First-principles data

r²SCAN+rVV10 predicts that the reaction OH(surface) + HCl(g) → Cl(surface) + H2O(g) on silanol-terminated α-cristobalite SiO2(101) (4.9 single silanols/nm²) with 4.9 OH/nm² replaced by Cl (in-plane supercell area: 1.63 nm2) (remark: not checked against measurements) has an integral reaction energy at this coverage, averaged from zero coverage of 0.19 eV and a mean energy change of the reaction on going from 3.7 nm⁻² to this coverage of 0.21 eV.